Simulation summary

crystal, space group, case, theory, remark, result
GeSi5N8, Pm, +2% uniaxial strain parallel to [010], GGA-PBEsol, doubtful: two programs disagree under PBEsol, strain energy E_s 6.062 meV atom⁻¹
NbWReS6, -, nanosheet, HSE06@PBE, -, computed bandgap energy 1.81 eV
Li16Hf6Fe7, Fm-3m, -, GGA-PBE, -, volume per atom 15.3 Å³ per atom
VS2, -, "nanosheet, lattice fixed to that of WS2", HSE06, -, highest spin magnetic moment among all atomic sites 1.053 μB
Ge3Si5, Amm2, -1.6% uniaxial strain parallel to [010], GFN1-xTB (tight binding), -, lowest optical-branch frequency at the BZ center (negative for an imaginary mode) 63.80 1/cm
NaLiNb2O6, R3, -2.4% uniaxial strain parallel to [0001], GLLB-SC, -, m_e* 1.68 m0
Sn2SbVO6, Pmm2, -, SCAN, -, computed bandgap energy 0.00 eV
HfGe2SiO8, Immm, -, PET-MAD-S 1.6 (machine-learned potential), -, bulk modulus B_0 234 GPa
Sn3GeSi2N8, Pm, -, SevenNet-0 (machine-learned potential), -, volume per atom 14.2 Å³ per atom
NbZr2TiO8, P-4m2, -, PW91, doubtful, "near-Fermi-level density of states (DOS, window half-width ≈ 0.4 eV) 0.306 states/eV per atom; DOS spin polarization near E_F 37.01 %"
LaYAl2O6, Fm-3m, -, PW91, -, hole effective mass m_h* harmonically averaged over directions 0.805 m0
ScNbSn4, F222, +2% (010) biaxial strain, GGA-PBEsol, -, "near-Fermi-level density of states (DOS, window half-width ≈ 0.2 eV) 0.458 states/eV per atom; strain energy E_s 12.60 meV atom⁻¹; average in-plane stress (tensile positive) 4.768 GPa"